Calculated properties

## Ba<sub>3</sub>Ge<sub>2</sub>La<sub>2</sub>Se<sub>4</sub> [P6<sub>3</sub>/mmc]
r2SCAN+rVV10, from the optical spectrum results
Drude plasma frequency: 2.28 eV

## Al<sub>4</sub>C<sub>7</sub>Si<sub>4</sub> [R-3m]
DFT (r2SCAN) results
total magnetic moment per atom: 0.00 Bohr magnetons per atom